First-principles data

Compound  Symmetry  Method  Result
ScMg2Zn3  P4/mmm  r²SCAN  μ_0M 0.040 T; spin polarization ratio at the Fermi level 19 %
AgHg2AlTe4  I-42m  r²SCAN+rVV10 shifted to the HSE06 gap  long-wavelength limit of the optical refractive index n_∞ 3.10; electronic dielectric constant 9.60; optical constant n at 589 nm 3.70; birefringence Δn at long wavelengths 0.014; birefringence value (Δn) at λ = 589 nm 0.028; photon energy at which the direct absorption coefficient reaches 1 μm⁻¹ 1.02 eV
Sr2Cu3Ga  Fmmm  r²SCAN  real permittivity ε′ at 633 nm -11; ε_2 at 633 nm 8.3
cubic Ru2HfSi  Fm-3m, no. 225  r²SCAN  mean net atomic charge of Ru from Bader analysis -0.89 e; mean net atomic charge of Hf from Bader analysis 1.63 e; mean net atomic charge of Si from Bader analysis 0.15 e